Computed values

We ran DFT-PBE on KMn₂F₆ [Fd-3m] and found that its net spin moment is 1.0 Bohr magnetons per atom. We ran DFT (r2SCAN) on TbNbO4 [I41/amd] (remark: 4f moments left out) and found that its net spin moment is 0.0 Bohr magnetons per atom. When CsSr₂ReO₆ [Pc] is calculated with DFT (r2SCAN), the net spin moment is 0.0 Bohr magnetons per atom. When KAlTe2 [I4/mcm] is calculated with DFT (r2SCAN), the net spin moment is 0.0 Bohr magnetons per atom. When Cu3O4 [C2/m] is calculated with r2SCAN+rVV10 (remark: the magnetic order is undecided), the net spin moment is 0.1 Bohr magnetons per atom. We ran DFT-PBE on Rb₃TlO₃ [C2/m] and found that its net spin moment is 0.0 Bohr magnetons per atom. We ran DFT (r2SCAN) on Ti₃AgN [Cmcm] and found that its net spin moment is 0.0 Bohr magnetons per atom. We ran r2SCAN+rVV10 on Cs₂AgRuCl₆ [Fm-3m] and found that its net spin moment is 0.0 Bohr magnetons per atom. When ordered GdGa₀.₅Al₁.₅ [R-3m] is calculated with DFT (r2SCAN), the net spin moment is 2.5 Bohr magnetons per atom. When SrSeO₃ [P2₁/m] is calculated with r2SCAN+rVV10, the net spin moment is 0.0 Bohr magnetons per atom. We ran DFT-PBE on TiAl3-type VPd₃ and found that its net spin moment is 0.0 Bohr magnetons per atom. We ran DFT-PBEsol on KAgO [Cmc2₁] and found that its net spin moment is 0.0 Bohr magnetons per atom. When CoIBr [I2₁2₁2₁] is calculated with r2SCAN+U, the net spin moment is 0.0 Bohr magnetons per atom. When NaY(CO3)2 [P-31c] is calculated with DFT (r2SCAN), the net spin moment is 0.0 Bohr magnetons per atom. We ran DFT (r2SCAN) on CaScFeGa₆ [F-43m] and found that its net spin moment is 0.2 Bohr magnetons per atom. We ran r2SCAN+rVV10 on NdSbO₄ [P2₁/c] (remark: 4f moments left out) and found that its net spin moment is 0.0 Bohr magnetons per atom.